Calculated properties

crystal; symmetry; method; result; experiment
NpBr3; P63/m; r2SCAN+rVV10; "energy above hull (E_hull) 0.0 meV atom⁻¹; E_coh per atom 4.29 eV/atom; mass per unit volume 6.65 g cm⁻³; formation energy with SOC -1.886 eV/atom"; density = 6.62 g/cm³ (α, hexagonal), formation enthalpy = -725 kJ/mol, or -1.88 eV/atom (hexagonal, 298 K)
ZrTa2Tc3; #123; r2SCAN; D(E_F) 0.46 per eV per atom; -